Calculated properties

r2SCAN meta-GGA gives Nb3LiO8 (Cmcm, No. 63) a conduction-band polaron mass of 3.0 m_e.